Simulation summary

MnGe₆Se₈ in R-3
functional: r2SCAN+rVV10
second-order elastic constant C11: 86.9 GPa
second-order elastic constant C12: 17.8 GPa
second-order elastic constant C13: 12.4 GPa
second-order elastic constant C33: 26.5 GPa
second-order elastic constant C44: 6.0 GPa
second-order elastic constant C14: -1.2 GPa

La₂CuN in Cmcm
functional: r²SCAN
second-order elastic constant C11: 110 GPa
second-order elastic constant C12: 55.7 GPa
second-order elastic constant C13: 46.1 GPa
second-order elastic constant C22: 107 GPa
second-order elastic constant C23: 61.8 GPa
second-order elastic constant C33: 121 GPa

C₁₂H₁₄N₂O in P2₁
functional: r2SCAN+rVV10
second-order elastic constant C46: 1.0 GPa

Sc₆P₅Se in C2/m
functional: r²SCAN
second-order elastic constant C11: 192 GPa
second-order elastic constant C12: 49.5 GPa
second-order elastic constant C13: 61.0 GPa
second-order elastic constant C22: 193 GPa
second-order elastic constant C23: 61.3 GPa
second-order elastic constant C33: 181 GPa